DFT results

Crystal & System & Functional & Remark & Ru 3d5/2 core-level binding energy relative to EF (calibrated against one experimental peak) [eV] & Ru 3d5/2 binding energy shift relative to the substrate peak [eV] \\
\hline
clean (0001) surface of ruthenium & surface Ru atom (bonded to 9 Ru, and to C and Zr of the adsorbate; 0.2 Å above the adsorbate-free surface's top heavy atom) beside intact adsorbed ZrCp(NMe2)3, coverage = 0.99/nm2 & PBEsol ΔSCF on r²SCAN+rVV10 geometries & its lab check passed, but had no case like this; partly dissociated, with a bond stretched by over 18% & 279.71 & -0.29 \\